We ran DFT (r2SCAN) on the V_O-Hᵢ complex in monoclinic zirconium oxide (space group P2₁/c, No. 14) (charge -1, on the O site with 4 Zr at 2.15 to 2.27 Å, atom: Zr with 1 H at 1.99 Å and 6 O at 2.09 to 2.29 Å, 2.0 Å from the defect) and found that its ground-state partial charge on zirconium from Bader analysis is 2.34 e and its defect-induced change in the Bader charge on zirconium is -0.32 e.